Q: What does r2SCAN give for arsenic incorporated on the silicon sublattice (As_Si) (site 2 of 2) in Ti4Pt4GeSi3 (space group I-42m) (1 in every 6 substituted)?
A: The substitution energy is 1.06 eV.

Task: estimate the HSE06 result for silicon incorporated on the silver sublattice (Si_Ag) in L1₂-ordered Pt3Ag (1 in every 8 substituted).
Answer: substitution energy -1.54 eV